Calculated properties

Compound & System & Method & Remark & E_HOMO − E_HOMO(polar Pca2_1 film), anion-aligned [eV] & CBM relative to the polar Pca21 film's CBM, anion-aligned [eV] \\
\hline
monoclinic (P21/c) Hf0.5Zr0.5O2 with Ti on 6.25% of the cation sites & clamped to the polar phase's (001) plane at -1% biaxial strain, in its own lowest orientation, one quasi-random Hf15Zr15Ti2O64 cell & HSE06 on r2SCAN+rVV10 geometries & not checked against measurements & -0.08 & 0.00 \\